Computed values

According to HSEsol, a neutral vacant Te site (Va_Te) in HfTiSe2Te2 (No. 164) (simulation box of 54 atoms) has an electronic density of states near the Fermi level (within about 0.4 eV) of 0.380 states/eV per atom.
According to DFT-HSE06, an Al dopant on a Fe site (Al_Fe) in CuAl2-type FeGe2 (1 out of 8) has an electronic density of states near the Fermi level (within about 0.4 eV) of 0.295 states/eV per atom, a spin polarization near the Fermi level of 13.17 %, a net spin magnetic moment per cell of 14.98 Bohr magnetons and a maximum spin magnetic moment on a single atom of 2.986 Bohr magnetons.
According to HISS, a neutral C vacancy (site 1 of 3) in TaNb4C5 (R-3m) (40-atom cell) has an electronic density of states near the Fermi level (within about 0.4 eV) of 0.295 states/eV per atom.
At the DFT (LDA) level, a neutral Bi-on-Ge antisite in Y4GeBi2Te (P2/m) (32-atom cell) shows an electronic density of states near the Fermi level (within about 0.4 eV) of 0.223 states/eV per atom.
At the DFT-r2SCAN level, AuCuZn2 (No. 59) shows an electronic density of states near the Fermi level (within about 0.4 eV) of 0.252 states/eV per atom.
At the DFT-r2SCAN level, Fe3Pt5 (No. 15) shows an electronic density of states near the Fermi level (within about 0.4 eV) of 0.571 states/eV per atom, a spin polarization near the Fermi level of -45.88 % and a maximum spin magnetic moment on a single atom of 3.410 Bohr magnetons.
According to r2SCAN+SOC, a Bi dopant on a Si site (Bi_Si) (site 5 of 6) in Ti3VSi8 (No. 5) (1 out of 24) has an electronic density of states near the Fermi level (within about 0.4 eV) of 0.416 states/eV per atom.
According to DFT-PBEsol, a neutral vacant O site (Va_O) in La5B2N4O2 (No. 2) (simulation box of 26 atoms) (remark: doubtful: it relaxed to a cell whose proportions differ from the given one's by over 8%) has an electronic density of states near the Fermi level (within about 0.4 eV) of 0.323 states/eV per atom.